DFT results

Calculations on a Si atom (in SiH3; bonded to 3 H, and to O of the surface) of the adsorbed product of the step O-H* + SiH3(NiPr2) → O-SiH3* + HNiPr2 on (3OH + H₂O)/GaN(0001) with one adsorbate on each top-layer Ga (0.95 nm⁻² coverage) with PBEsol ΔSCF on r²SCAN+rVV10 geometries (remark: not checked against measurements; the slab has an unscreened polarization field; the surface is metastable, as it has a lower form; the product may have lower forms) yield a Si 2p3/2 XPS chemical shift vs. the Si atom bonded to 3 H and N in the free SiH₃(NiPr₂) molecule of -0.66 eV.

With r²SCAN+rVV10, we obtain for Mg/Ge co-doped rocksalt GaN with 4.17% Mg and 4.17% Ge on the cation sites (no applied stress, one SQS realization with cell contents Ga₄₄Mg₂Ge₂N₄₈) a N effective coordination number of 5.9 and an average length of bonds to N of 2.103 Å.

Calculations on the removal of one surface atom as SiF4(g) on initially bare 4H-SiC(11-20), after adsorbing 14.9 F per nm² (1.07 nm² cell) with rev-vdW-DF2//r²SCAN+rVV10 (remark: not checked against measurements; a rebuilt layer, which a real surface needn't reach; an upper bound) yield a removal energy of the most easily removed site found, with surface species providing any ligands of 1.48 eV.

Calculations on 2H-WSe2 (P63/mmc) with Cl on 2.08% of the Se sites (6.7×10²⁰ cm⁻³) (bulk layered crystal, periodic array of neutral dopants, at the undoped r2SCAN+rVV10 lattice, no spin-orbit coupling) with LAK on r²SCAN+rVV10 geometries (remark: the same calculation in HSE06 missed its lab check) yield an electron optical mass parallel to c for the rigid-band host at equal carrier concentration of 0.529 m_0 and a conductivity effective mass perpendicular to c (pristine host, rigid-band model, same electron density) of 0.589 m_0.